Simulation summary

Crystal  Space group  Case  Theory  Remark  Result
Rb₂SeBr₄  I4/mmm, #139  +2% equibiaxial strain in (110)  PBEsol  -  energy relative to the unstrained structure 1.628 meV per atom; average in-plane normal stress (+ tensile, − compressive) 0.343 GPa
ordered AlAs₀.₈Sb₀.₂  I-4m2, #119  [001] axis strained uniaxially by +0.5%  PET-OMat-S+D3(BJ) (machine-learned potential)  -  energy relative to the unstrained structure 0.115 meV per atom; uniaxial stress (tension positive) 0.318 GPa
Zr₃S₂Se₄  P-3m1, #164  +2% (0001) biaxial strain, out-of-plane dimension fixed  r2SCAN+D3(BJ)  -  energy relative to the unstrained structure 8.982 meV per atom; average in-plane normal stress (+ tensile, − compressive) 2.809 GPa
CuAu-ordered Ga₀.₅Al₀.₅As  P-4m2, #115  -1.5% equibiaxial strain in (100)  PET-OMat-S (machine-learned potential)  -  energy relative to the unstrained structure 4.549 meV per atom; average in-plane normal stress (+ tensile, − compressive) -2.080 GPa
AlBN2  P-4m2  +1.5% biaxial strain in the (110) plane, other dimensions held  BLYP  -  energy relative to the unstrained structure 6.513 meV per atom; average in-plane normal stress (+ tensile, − compressive) 8.233 GPa
PbCd₂SeTe₂  Cm, #8  [010] axis strained uniaxially by +0.75%  LDA  -  energy relative to the unstrained structure 0.161 meV per atom; uniaxial stress (tension positive) 0.240 GPa
Hf₂MnRh  P4/mmm, #123  [110] axis strained uniaxially by -0.8%  SevenNet-l3i5 (machine-learned potential)  -  energy relative to the unstrained structure 0.175 meV per atom; uniaxial stress (tension positive) -0.406 GPa
Al  -  [111] axis strained uniaxially by -2.4%  LAK  doubtful: the k-mesh, or the interpolation on it, may be too coarse  energy relative to the unstrained structure 4.224 meV per atom; uniaxial stress (tension positive) -4.290 GPa
ZnS  P3m1, #156  -1% equibiaxial strain in (11-20)  r2SCAN+rVV10  -  energy relative to the unstrained structure 1.752 meV per atom; average in-plane normal stress (+ tensile, − compressive) -1.447 GPa
MgCd3Hg2S6  P3m1  +1.6% uniaxial strain along [11-20]  SevenNet-l3i5+D3(BJ) (machine-learned potential)  -  energy relative to the unstrained structure 0.727 meV per atom; uniaxial stress (tension positive) 0.583 GPa
Hf₂N₂S  Immm, #71  [010] axis strained by -3.6%, remaining dimensions unchanged  LDA  -  energy relative to the unstrained structure 21.48 meV per atom; uniaxial stress (tension positive) -12.11 GPa
ordered Sn₀.₂₅Si₀.₂₅Ge₀.₅  P3m1, #156  [1-100] axis strained uniaxially by +3%  GFN1-xTB (tight binding)  -  energy relative to the unstrained structure 5.056 meV per atom; uniaxial stress (tension positive) 2.195 GPa
2H-YCuO₂  P6₃/mmc, #194  [0001] axis strained uniaxially by +1.6%  r2SCAN+D3(BJ)-ATM  -  energy relative to the unstrained structure 2.704 meV per atom; uniaxial stress (tension positive) 3.597 GPa
HgGa₄P₄Se  R3m, #160  +1.5% (0001) biaxial strain, out-of-plane dimension fixed  PBEsol  -  energy relative to the unstrained structure 5.243 meV per atom; average in-plane normal stress (+ tensile, − compressive) 2.521 GPa
CdHgSTe  R3m, #160  -3.6% (10-10) biaxial strain, out-of-plane dimension fixed  r²SCAN  doubtful: two programs disagree under PBEsol  energy relative to the unstrained structure 27.72 meV per atom
AgNCO  P2₁/m, #11  +2% equibiaxial strain in (001)  rVV10  -  energy relative to the unstrained structure 0.865 meV per atom; average in-plane normal stress (+ tensile, − compressive) 0.443 GPa
ScGaAlN3  Imm2  -2% biaxial strain in the (001) plane  MACE-MPA-0 (machine-learned potential)  -  energy relative to the unstrained structure 12.09 meV per atom; average in-plane normal stress (+ tensile, − compressive) -9.911 GPa
RuO2  P42/mnm  +1.8% shear strain between [110] and [001]  MACE-MPA-0 (machine-learned potential)  -  energy relative to the unstrained structure 0.913 meV per atom; σ_shear 1.487 GPa
zinc-blende CdS  F-43m, #216  +3% (111) biaxial strain, out-of-plane dimension fixed  Stillinger-Weber (force field)  -  energy relative to the unstrained structure 20.38 meV per atom; average in-plane normal stress (+ tensile, − compressive) 4.152 GPa
wurtzite MgSe  P63mc  +1.5% uniaxial strain along [11-20]  r²SCAN  -  energy relative to the unstrained structure 0.860 meV per atom; uniaxial stress (tension positive) 0.707 GPa
LiCa₂AgBr₆  R3, #146  [1-100] axis strained by +4.5%, remaining dimensions unchanged  PET-OMat-S (machine-learned potential)  -  energy relative to the unstrained structure 5.953 meV per atom; uniaxial stress (tension positive) 1.344 GPa
AlN  -  shear strain of +1.12% between the [0001] and [11-20] directions  MEAM (force field)  -  energy relative to the unstrained structure 0.282 meV per atom; σ_shear 0.773 GPa
LaAuS₂  P2₁/m, #11  [100] axis strained uniaxially by +3.6%  PBEsol  -  energy relative to the unstrained structure 4.926 meV per atom; uniaxial stress (tension positive) 1.455 GPa
BAl₂N₃  Cc, #9  +2% (100) biaxial strain, out-of-plane dimension fixed  r²SCAN  -  energy relative to the unstrained structure 13.14 meV per atom; average in-plane normal stress (+ tensile, − compressive) 11.43 GPa